First-principles data

r2SCAN predicts that Li₂ZnSiSeSTe₂ (P1) (remark: doubtful) has a directionally averaged hole effective mass (harmonic mean) of 0.850 m₀. r2SCAN+D3(BJ) gives a two-dimensional (2D) nanosheet of AgBSe₂ (P1̄) (1 monolayer) a directionally averaged hole effective mass (harmonic mean) of 1.896 m₀. rVV10 gives Al4SeS5 (Cm) a directionally averaged hole effective mass (harmonic mean) of 0.743 m₀, a VRH shear modulus G of 19.45 GPa, an isotropic Young's modulus in the Voigt–Reuss–Hill (VRH) scheme of 50.71 GPa, a Γ-point frequency of the computational cell's topmost phonon branch of 472.0 cm⁻¹, an alloy formation enthalpy from the Cmc21 parent compounds Al₂S₃ and Al₂Se₃ of 11.29 meV per atom and a Poisson's ratio (Voigt–Reuss–Hill average) of 0.304. SCAN predicts that Bi₂Sb₂STe₅ (Cm) (remark: doubtful: the gap is so narrow that the bands may be inverted) has a directionally averaged hole effective mass (harmonic mean) of 0.147 m₀.